First-principles data

crystal & system & theory & remark & lowest harmonic frequency in the band [cm⁻¹] & harmonic vibrational frequency of the band's highest mode [cm⁻¹] & harmonic IR band position for out-of-plane polarization [cm⁻¹] & harmonic vibrational frequency (E ∥ surface) [cm⁻¹] \\
\hline
α-cristobalite SiO$_2$(101) slab bearing 4.9 single silanols (≡Si-OH) per square nanometer of surface & band of the Si-O stretch of OH bonded to Si (mixed with the motion of the slab's own bonds; the lower in wavenumber of 2 such; 2 modes per cell) at the reacting site after the step O-H* + SiMe2(NMe2)2 → O-SiMe2(NMe2)* + HNMe2, lateral cell size 1.6 nm² & r²SCAN+rVV10 & such values missed their lab check in r2SCAN+rVV10; the product may have lower forms & 908 & 915 & 915 & 910 \\